Computed values

G0W0@ωB97X-D3(BJ)//ωB97X-D3(BJ) gives gaseous SbMe2(NiPr2) (name: (diisopropylamido)dimethylantimony) (remark: not checked against measurements) a negative of the energy of occupied level 20 relative to vacuum, counted from the highest, degenerate levels grouped of 27.3 eV.